First-principles data

Co4Th7Si9 in P-6; r²SCAN; B0 105 GPa
TlAgV2O12P2 in P-1; HSE06; calculated band-gap energy 2.29 eV
Pd2Ta5Mo2N6 in R3m, no spin; r2SCAN+rVV10; calculated density 13.32 g cm⁻³; E_coh per atom 6.99 eV/atom; electronic density of states at the Fermi level N(EF) 0.518 per eV per atom
Be2SnSiAs4 in I-4, (211) surface; r²SCAN (remark: may be polar); E_surf 0.99 J m-2
TlIr2As2 in I4/mmm; GGA-PBEsol; calculated density 11.83 g cm⁻³; decomposition energy ΔEd (compound minus competing phases) 140 meV atom⁻¹; electronic density of states at the Fermi level N(EF) 0.20 per eV per atom
Th2K2O5 in C2/m; GGA-PBEsol; net magnetization 0.00 μB per atom
TaMnSrKO6 in F-43m; r2SCAN+rVV10 (remark: with most of the surface rearranged); mean specific surface energy of the Wulff polyhedron 1.53 J m-2; degree of flatness of the equilibrium particle shape 1; elongation of the Wulff shape 1; sphericity (Wulff construction) 0.98; E_form (5 nm NP) -2.677 eV/atom
CeTh3Fe4Si4 in P4mm; r²SCAN; calculated density 8.48 g cm⁻³; decomposition energy ΔEd (compound minus competing phases) 8 meV atom⁻¹; E_coh per atom 5.43 eV/atom; electronic density of states at the Fermi level N(EF) 0.35 per eV per atom
Cu2Au2Te5Se in Pmmn; r²SCAN; V/N 26.2 Å^3/atom
Na2CdSiSe4 in C2; HSE06+D3; calculated band-gap energy 2.86 eV
LaSr4AsSe4 in I4/m; r2SCAN+rVV10; net magnetization 0.00 μB per atom
AlZnAsTe in P-421m; r²SCAN; B0 61 GPa
CdCu2GeO4 in C2/c; r²SCAN; net magnetization 0.00 μB per atom
Ga4RhRuNa2 in P4/mmm; GGA-PBEsol; B0 62 GPa
wurtzite GaN in P63mc; r²SCAN; calculated density 6.11 g cm⁻³; E_coh per atom 4.47 eV/atom; vs measured: density = 6.1 g/cm³ (298 K), cohesive energy = 4.48 eV per atom (printed per chemical bond, four bonds per atom pair)
Ga5La3SiO14 in P3, (3-2-11) slab; r²SCAN; E_surf 1.18 J m-2